{"compound": "Zr2Ni2AlSb", "space_group": "I-42d", "method": "DFT-PBEsol", "lowest ω_opt(Γ) (< 0 if imaginary) [cm⁻¹]": 105.4}